At the DFT (PBEsol) level, TaRuCu2Pt2 (Imm2) shows a density of 15.62 g/cm³, a mean distance to the nearest neighbour of 2.526 Å, a lattice constant a of 4.665 Å, a lattice constant b of 5.232 Å, a lattice constant c of 6.964 Å and a mean distance from Cu to its 6 nearest neighbours of 2.424 Å. According to r2SCAN meta-GGA, FeCu4Se3S (Cm) has a density of 5.772 g/cm³, a mean distance to the nearest neighbour of 2.323 Å, a lattice constant a of 7.743 Å, a lattice constant b of 7.812 Å, a lattice constant c of 6.697 Å and a β of the conventional cell of 124.7 °. According to r2SCAN meta-GGA, Ba5ZnCd5 (Amm2) has a density of 5.585 g/cm³, a mean distance to the nearest neighbour of 3.280 Å, a lattice constant a of 11.55 Å, a lattice constant b of 6.285 Å, a lattice constant c of 10.77 Å and a mean distance from Zn to its 3 nearest neighbours of 2.840 Å. According to r2SCAN+D3(BJ), Si2Te3S (P1) has a density of 3.948 g/cm³, a mean distance to the nearest neighbour of 2.334 Å, a mean distance from S to its 2 nearest neighbours of 2.152 Å and a mean distance from Te to its 2 nearest neighbours of 2.516 Å. At the HSE06 hybrid DFT level, ordered Sc2Te2.75Se0.25 (C2) shows a density of 5.166 g/cm³, a mean distance to the nearest neighbour of 2.854 Å, a lattice constant a of 11.55 Å, a lattice constant b of 8.306 Å, a lattice constant c of 13.63 Å and a β of the conventional cell of 115.0 °. According to r2SCAN meta-GGA, VCo3Ni2 (C2/m) (remark: doubtful) has a density of 8.688 g/cm³, a mean distance to the nearest neighbour of 2.437 Å, a lattice constant a of 8.127 Å, a lattice constant b of 3.381 Å, a lattice constant c of 5.111 Å and a β of the conventional cell of 110.0 °. At the r2SCAN meta-GGA level, Sc4SbTeS2 (P2/m) shows a density of 4.818 g/cm³, a mean distance to the nearest neighbour of 2.685 Å, a lattice constant a of 6.724 Å, a lattice constant b of 3.874 Å, a lattice constant c of 6.899 Å and a β of the conventional cell of 108.9 °. At the r2SCAN meta-GGA level, ordered Ti6ZnAl0.5Ga0.5 (Fm-3) shows a density of 5.142 g/cm³, a mean distance to the nearest neighbour of 2.592 Å, a lattice constant a of 10.12 Å, a mean distance from Ga to its 12 nearest neighbours of 2.826 Å and a mean distance from Al to its 12 nearest neighbours of 2.838 Å.